Calculated properties

Task: estimate the PBEsol result for YRu$_{2}$P$_{2}$ (I4/mmm, no. 139).
Answer: ΔE$_{f}$ -1.12 eV/atom

Task: estimate the PET-OMAD-S (machine-learned potential) result for InGa$_{3}$Al$_{2}$Sb$_{6}$ (Pmm2, no. 25).
Answer: ΔE$_{f}$ -0.11 eV/atom

Q: What does WC give for Cs$_{2}$Sn$_{2}$Cl$_{5}$I (Amm2, no. 38) (remark: doubtful: it includes the strain energy of another functional's geometry)?
A: The ΔE$_{f}$ is -1.41 eV/atom.

Task: estimate the PBEsol result for AuCrO$_{2}$ (Cmcm, no. 63).
Answer: ΔE$_{f}$ -1.29 eV/atom

Q: What does r2SCAN give for thallium lead iodide (R$\bar{3}$, no. 148)?
A: The ΔE$_{f}$ is -0.89 eV/atom.

Q: What does LDA give for In$_{4}$Sn$_{4}$Bi$_{3}$Sb (P$\bar{4}$3m, no. 215)?
A: The ΔE$_{f}$ is 0.12 eV/atom.

Q: What does r2SCAN give for HgIn$_{4}$P$_{4}$Se (R3m, no. 160)?
A: The ΔE$_{f}$ is -0.36 eV/atom.

Task: estimate the PBEsol result for VWNbRu (F$\bar{4}$3m, no. 216).
Answer: ΔE$_{f}$ -0.08 eV/atom

Task: estimate the PBEsol result for Cs$_{2}$BaCd$_{2}$O$_{4}$ (C2/m, no. 12).
Answer: ΔE$_{f}$ -1.48 eV/atom

Task: estimate the r2SCAN result for MgSc$_{3}$FeCo (I4/mmm, no. 139).
Answer: ΔE$_{f}$ -0.10 eV/atom

Task: estimate the r2SCAN result for ZrTiAu (Imma, no. 74).
Answer: ΔE$_{f}$ -0.35 eV/atom

Task: estimate the MACE-MPA-0 (machine-learned potential) result for SiZrCN (R3m, no. 160).
Answer: ΔE$_{f}$ -0.43 eV/atom